DFT results

r2SCAN on r2SCAN+rVV10 geometries run on slab model of the tetragonal ZrO2 (100) surface (P42/nmc, free-standing, 3 cation layers), indexed on a 3.6 × 3.6 × 5.2 Å cell, bare (remark: not checked against measurements; the film left that phase as it relaxed, and what it became depends on the search) finished: slab energy in excess of the bulk crystal divided by the total area of both surfaces = 1.362 J/m2, ΔE vs. bulk monoclinic (P21/c) = 1139.7 meV per cation, magnitude of the vacuum-level offset between the two faces = 0.09 eV
PBEsol on r2SCAN+rVV10 geometries run on polar o-phase (Pca21) HfO2 (011) film with 8 layers of metal ions and vacuum on both sides, polar axis c, bare, faces named by its polarization as cut (remark: not checked against measurements; the film left that phase as it relaxed, and what it became depends on the search) finished: slab energy in excess of the bulk crystal divided by the total area of both surfaces = 1.361 J/m2, ΔE vs. bulk monoclinic (P21/c) = 454.4 meV per cation, electron potential energy in vacuum outside the positive polar surface minus that outside the negative one = 0.00 eV
LDA on r2SCAN+rVV10 geometries run on polar o-phase (Pca21) Hf0.5Zr0.5O2 (001) film with 2 layers of metal ions and vacuum on both sides, polar axis c, Hf and Zr in alternate planes, 1×2 cell, with 1 × (O²⁻ added on the positive face and O²⁻ taken off on the negative face) per 53 Å² cell, faces named by its polarization as cut (remark: not checked against measurements; the film left that phase as it relaxed, and what it became depends on the search) finished: slab energy in excess of the bulk crystal divided by the total area of both surfaces = 1.377 J/m2, ΔE vs. bulk monoclinic (P21/c) = 1180.0 meV per cation, electron potential energy in vacuum outside the positive polar surface minus that outside the negative one = 0.00 eV